formula, case, method, remark, partial-Hessian imaginary frequency (remaining host atoms fixed) [cm-1], distance of the departing oxygen atom from the attacked lanthanum atom [angstrom], distance from the molecule-derived O to the attacked La site [angstrom], separation between the incoming molecule's O and the transferred H [angstrom], distance d(O–H) between the leaving and transferred atoms [angstrom]
amorphous phase of LaAlO3, "reaction La-O + CH3OH → La-OCH3 + H-O of one molecule with one La-O bond, representative La–O bond of 2.33 Å, attacked La 7-coordinated by O, leaving O bonded to 1 Al and 2 La at 98° and 131° to the bond, transition state", r2SCAN+rVV10, a learned potential made the glass; other bonds change too; the attacked bond doesn't fully break; a higher saddle may lie on the way, 153, 2.59, 2.71, 1.14, 1.29